aqueous cleavage of the Ge-O bond of Ge(OH)3-OSiH3 (a cluster model of SiGe's oxide) by HF2⁻ with NH4⁺, reactants plus 3 explicit H2O, preformed etchant complex conc. 1 M, associative mechanism; ωB97M-V/SMD//B3LYP-D4 (remark: this method missed its lab check; the change with temperature is unreliable; the vibrations don't confirm a saddle); Δ‡G at 80 °C (greatest increase from the reactants or any preceding local minimum): 40.4 kJ/mol; log10 of the Eyring rate constant per bond (s⁻¹) at 80 °C and 1 M preassociated etchant: 6.9
Ge-Ge bond cleavage by HF in the germanium cluster model Ge(GeH₃)₂(OH)-GeH₃ in water, 1 M etchant, +3 explicit H2O, direct reaction, no adduct formed; ωB97M-V/SMD//B3LYP-D4 (remark: this method missed its lab check; the change with temperature is unreliable; ωB97M-V's barriers for Ge and SiGe are far above those from measured etch rates); Δ‡G at 80 °C (greatest increase from the reactants or any preceding local minimum): 146.0 kJ/mol; common logarithm of the transition-state theory (TST) rate per bond per second in 1 molar etchant at 80 °C: -8.7
aqueous reaction Si(NH₂)₂(OH)-NH₂ + OH⁻ (Si–N scission, SiN_x cluster model), microsolvated by 3 extra waters, 1 mol/L etchant, associative route; ωB97M-V/SMD//B3LYP-D4 (remark: this method missed its lab check; the change with temperature is unreliable; ωB97M-V's Si-N barriers are far below those from measured etch rates); Δ‡G at 80 °C (greatest increase from the reactants or any preceding local minimum): 75.6 kJ/mol; common logarithm of the transition-state theory (TST) rate per bond per second in 1 molar etchant at 80 °C: 1.7
aqueous-phase scission of the vanadium–oxygen bond in VO(OH)₂-OVO(OH)₂ (a molecular model for V₂O₅) by H₃PO₄, pathway with the entering group first bound to the metal, at 1 M etchant with 3 more explicit waters; ωB97M-V/SMD//B3LYP-D4 (remark: this method missed its lab check; the change with temperature is unreliable; the metal has fewer neighbors than in many solids, so may react far more easily than its film; the metal may hold too few waters; ωB97M-V's barriers on metals are below measured ones; forms with a further bridge, which can be much lower, were left out); Δ‡G at 80 °C (greatest increase from the reactants or any preceding local minimum): 62.2 kJ/mol; common logarithm of the transition-state theory (TST) rate per bond per second in 1 molar etchant at 80 °C: 3.7; Δ‡G at 160 °C (greatest increase from the reactants or any preceding local minimum): 81.2 kJ/mol; common logarithm of the transition-state theory (TST) rate per bond per second in 1 molar etchant at 160 °C: 3.2
solution-phase oxidation by HO₂⁻ of the Ge–Si linkage in Ge(SiH₃)₃–SiH₃ (a cluster mimicking SiGe, with water as solvent), 1 M etchant, +3 explicit H2O, multi-step oxidation; ωB97M-V/SMD//B3LYP-D4 (remark: this method missed its lab check; the change with temperature is unreliable; the vibrations don't confirm a saddle; a lower path may exist; ωB97M-V's barriers for Ge and SiGe are far above those from measured etch rates); Δ‡G at 80 °C (greatest increase from the reactants or any preceding local minimum): 43.7 kJ/mol; common logarithm of the transition-state theory (TST) rate per bond per second in 1 molar etchant at 80 °C: 6.4
aqueous-phase scission of the aluminum–oxygen bond in AlF₂(H₂O)-OAl(OH)₂(H₂O) (a molecular model for Al₂O₃) by HCl, pathway with the new ligand coordinating to the metal first, 3 additional explicit waters, preformed etchant complex at 1 mol/L; ωB97M-V/SMD//B3LYP-D4 (remark: this method missed its lab check; the change with temperature is unreliable; the metal has fewer neighbors than in many solids, so may react far more easily than its film; the metal may hold too few waters; ωB97M-V's barriers on metals are below measured ones; forms with a further bridge, which can be much lower, were left out); Δ‡G at 80 °C (greatest increase from the reactants or any preceding local minimum): 45.4 kJ/mol; log10 of the Eyring rate constant per bond (s⁻¹) at 80 °C and 1 M preassociated etchant: 6.1
wet-etch reaction in which aqueous OH⁻ breaks the Si-Si bond of silicon modeled as a SiH₂(OH)-SiH₂SiH₃ cluster, microsolvated by 3 extra waters, 1 mol/L etchant, associative route; ωB97M-V/SMD//B3LYP-D4 (remark: this method missed its lab check; the change with temperature is unreliable); Δ‡G at 80 °C (greatest increase from the reactants or any preceding local minimum): 48.4 kJ/mol; common logarithm of the transition-state theory (TST) rate per bond per second in 1 molar etchant at 80 °C: 5.7
the aqueous oxidation of the Si-Si bond of Si(OSiH3)3-SiH3 (a cluster model of silicon under its native oxide) by peracetic acid, 3 further explicit waters, etchant at 1 mol/L, multistep oxidation; ωB97M-V/SMD//B3LYP-D4 (remark: this method missed its lab check; the change with temperature is unreliable); Δ‡G at 80 °C (greatest increase from the reactants or any preceding local minimum): 98.1 kJ/mol; common logarithm of the transition-state theory (TST) rate per bond per second in 1 molar etchant at 80 °C: -1.6
aqueous scission of the silicon–oxygen bond in Si(OSiH₃)₂F-OSiH₃ (a molecular model for SiO₂) by H₃PO₄ in the presence of H₃O⁺, reactants plus 3 explicit H2O, preformed etchant complex conc. 1 M, associative mechanism; ωB97M-V/SMD//B3LYP-D4 (remark: this method missed its lab check; the change with temperature is unreliable); Δ‡G at 80 °C (greatest increase from the reactants or any preceding local minimum): 72.7 kJ/mol; log10 of the Eyring rate constant per bond (s⁻¹) at 80 °C and 1 M preassociated etchant: 2.1; Δ‡G at 160 °C (greatest increase from the reactants or any preceding local minimum): 89.8 kJ/mol; log10 of the Eyring rate constant per bond (s⁻¹) at 160 °C and 1 M preassociated etchant: 2.1
breaking of the germanium–germanium bond in Ge(GeH₃)(OH)₂-GeH₃ (a molecular model of germanium) by the HF₂⁻ anion with the NH₄⁺ cation in water, with 3 extra waters treated explicitly, 1 mol L⁻¹ preassembled etchant, direct pathway involving no adduct; ωB97M-V/SMD//B3LYP-D4 (remark: this method missed its lab check; the change with temperature is unreliable; ωB97M-V's barriers for Ge and SiGe are far above those from measured etch rates); Δ‡G at 80 °C (greatest increase from the reactants or any preceding local minimum): 137.0 kJ/mol; log10 of the Eyring rate constant per bond (s⁻¹) at 80 °C and 1 M preassociated etchant: -7.4
Ge–H bond-breaking reaction between the HF₂⁻ anion and the Ge model cluster Ge(GeH₃)₂(OH)-H with water as solvent, microsolvated by 3 extra waters, 1 mol/L etchant, associative route; ωB97M-V/SMD//B3LYP-D4 (remark: this method missed its lab check; the change with temperature is unreliable; ωB97M-V's barriers for Ge and SiGe are far above those from measured etch rates); Δ‡G at 80 °C (greatest increase from the reactants or any preceding local minimum): 126.7 kJ/mol; common logarithm of the transition-state theory (TST) rate per bond per second in 1 molar etchant at 80 °C: -5.9
aqueous cleavage of the Si-Si bond of Si(OSiH3)(SiH3)(OH)-SiH3 (a cluster model of silicon with oxygen) by HF, microsolvated by 3 extra waters, 1 mol/L etchant, associative route; ωB97M-V/SMD//B3LYP-D4 (remark: this method missed its lab check; the change with temperature is unreliable); Δ‡G at 80 °C (greatest increase from the reactants or any preceding local minimum): 83.0 kJ/mol; common logarithm of the transition-state theory (TST) rate per bond per second in 1 molar etchant at 80 °C: 0.6
Si–Si bond rupture on H₂O attack in aqueous medium (silicon represented by the cluster SiH(SiH₃)₂–SiH₃), extra explicit H2O: 3, medium: pure water, mechanism: direct with no adduct; ωB97M-V/SMD//B3LYP-D4 (remark: this method missed its lab check; the change with temperature is unreliable); Δ‡G at 80 °C (greatest increase from the reactants or any preceding local minimum): 149.2 kJ/mol; lg(k/s⁻¹) per bond from Eyring theory in pure H2O at 80 °C: -9.2; Δ‡G at 160 °C (greatest increase from the reactants or any preceding local minimum): 160.9 kJ/mol; lg(k/s⁻¹) per bond from Eyring theory in pure H2O at 160 °C: -6.4
aqueous cleavage of the Si-Si bond of Si(OSiH3)(SiH3)(OH)-SiH3 (a cluster model of silicon with oxygen) by water, 3 additional explicit water molecules, pure water, associative mechanism; ωB97M-V/SMD//B3LYP-D4 (remark: this method missed its lab check; the change with temperature is unreliable); Δ‡G at 80 °C (greatest increase from the reactants or any preceding local minimum): 97.4 kJ/mol; lg(k/s⁻¹) per bond from Eyring theory in pure H2O at 80 °C: -1.5; Δ‡G at 160 °C (greatest increase from the reactants or any preceding local minimum): 111.6 kJ/mol; lg(k/s⁻¹) per bond from Eyring theory in pure H2O at 160 °C: -0.5
aqueous-phase scission of the germanium–oxygen bond in Ge(OGeH₃)(OH)₂-OGeH₃ (a molecular model for GeO₂) by H₂O₂ (whose oxygen–oxygen bond stays intact), microsolvated by 3 extra waters, 1 mol/L etchant, associative route; ωB97M-V/SMD//B3LYP-D4 (remark: this method missed its lab check; the change with temperature is unreliable; a lower path may exist); Δ‡G at 80 °C (greatest increase from the reactants or any preceding local minimum): 88.9 kJ/mol; common logarithm of the transition-state theory (TST) rate per bond per second in 1 molar etchant at 80 °C: -0.3
the aqueous oxidation of the Ge-Ge bond of GeH(OH)2-GeH3 (a cluster model of germanium) by H2O2, 3 further explicit waters, etchant at 1 mol/L, multistep oxidation; ωB97M-V/SMD//B3LYP-D4 (remark: this method missed its lab check; the change with temperature is unreliable; a lower path may exist; ωB97M-V's barriers for Ge and SiGe are far above those from measured etch rates); Δ‡G at 80 °C (greatest increase from the reactants or any preceding local minimum): 151.1 kJ/mol; common logarithm of the transition-state theory (TST) rate per bond per second in 1 molar etchant at 80 °C: -9.5
aqueous cleavage of the Hf-N bond of Hf(NH2)3-NHHf(NH2)3 (a cluster model of a nitrogen-rich nitride of Hf) by OH⁻, microsolvated by 3 additional H2O, c(etchant) = 1 mol/L, bond hydrolysis; ωB97M-V/SMD//B3LYP-D4 (remark: this method missed its lab check; the change with temperature is unreliable; the metal has fewer neighbors than in many solids, so may react far more easily than its film; the metal may hold too few waters; ωB97M-V's barriers on metals are below measured ones; forms with a further bridge, which can be much lower, were left out); Δ‡G at 80 °C (greatest increase from the reactants or any preceding local minimum): 55.4 kJ/mol; common logarithm of the transition-state theory (TST) rate per bond per second in 1 molar etchant at 80 °C: 4.7
hydrolysis of Si(OH)₃–OSi(OH)₃ (a cluster mimicking SiO₂) at the Si–O bond promoted by HF(aq), microsolvated by 3 extra waters, 1 mol/L etchant, associative route; ωB97M-V/SMD//B3LYP-D4 (remark: this method missed its lab check; the change with temperature is unreliable); Δ‡G at 80 °C (greatest increase from the reactants or any preceding local minimum): 104.4 kJ/mol; common logarithm of the transition-state theory (TST) rate per bond per second in 1 molar etchant at 80 °C: -2.6
Si(CH₃)(OH)₂-OSiH₃ + H2O reaction (aqueous, H₃PO₄-assisted, Si-O cleavage, low-k OSG cluster model), microsolvated by 3 extra waters, 1 mol/L etchant, associative route; ωB97M-V/SMD//B3LYP-D4 (remark: this method missed its lab check; the change with temperature is unreliable); Δ‡G at 80 °C (greatest increase from the reactants or any preceding local minimum): 104.6 kJ/mol; common logarithm of the transition-state theory (TST) rate per bond per second in 1 molar etchant at 80 °C: -2.6; Δ‡G at 160 °C (greatest increase from the reactants or any preceding local minimum): 119.6 kJ/mol; common logarithm of the transition-state theory (TST) rate per bond per second in 1 molar etchant at 160 °C: -1.5
hydrolysis of Si(OSiH₃)₂(OH)–OSiH₃ (a cluster mimicking SiO₂) at the Si–O bond promoted by HF(aq), microsolvated by 3 extra waters, 1 mol/L etchant, associative route; ωB97M-V/SMD//B3LYP-D4 (remark: this method missed its lab check; the change with temperature is unreliable); Δ‡G at 80 °C (greatest increase from the reactants or any preceding local minimum): 100.0 kJ/mol; common logarithm of the transition-state theory (TST) rate per bond per second in 1 molar etchant at 80 °C: -1.9
OH⁻ attack on a SiH(GeH₃)(SiH₃)-GeH₃ cluster representing SiGe with Si–Ge bond rupture in aqueous medium, 1 M etchant, +3 explicit H2O, direct reaction, no adduct formed; ωB97M-V/SMD//B3LYP-D4 (remark: this method missed its lab check; the change with temperature is unreliable; ωB97M-V's barriers for Ge and SiGe are far above those from measured etch rates); Δ‡G at 80 °C (greatest increase from the reactants or any preceding local minimum): 76.6 kJ/mol; common logarithm of the transition-state theory (TST) rate per bond per second in 1 molar etchant at 80 °C: 1.5
aqueous cleavage of the Si-N bond of Si(NHSiH3)3-NH2 (a cluster model of silicon nitride) by HO2⁻ (keeping its O-O bond), microsolvated by 3 extra waters, 1 mol/L etchant, associative route; ωB97M-V/SMD//B3LYP-D4 (remark: this method missed its lab check; the change with temperature is unreliable; ωB97M-V's Si-N barriers are far below those from measured etch rates); Δ‡G at 80 °C (greatest increase from the reactants or any preceding local minimum): 63.3 kJ/mol; common logarithm of the transition-state theory (TST) rate per bond per second in 1 molar etchant at 80 °C: 3.5
splitting of the germanium–hydrogen bond of GeH(SiH₃)₂–H (a cluster mimicking SiGe) by the OH⁻ anion in water, 1 M etchant, +3 explicit H2O, direct reaction, no adduct formed; ωB97M-V/SMD//B3LYP-D4 (remark: this method missed its lab check; the change with temperature is unreliable; ωB97M-V's barriers for Ge and SiGe are far above those from measured etch rates); Δ‡G at 80 °C (greatest increase from the reactants or any preceding local minimum): 134.6 kJ/mol; common logarithm of the transition-state theory (TST) rate per bond per second in 1 molar etchant at 80 °C: -7.0
the aqueous cleavage of the Si-O bond of Si(OH)2F-OSi(OH)3 (a cluster model of SiO2) by HCl, 3 further explicit waters, etchant at 1 mol/L, its parts already together, associative path; ωB97M-V/SMD//B3LYP-D4 (remark: this method missed its lab check; the change with temperature is unreliable); Δ‡G at 80 °C (greatest increase from the reactants or any preceding local minimum): 90.6 kJ/mol; log10 of the Eyring rate constant per bond (s⁻¹) at 80 °C and 1 M preassociated etchant: -0.5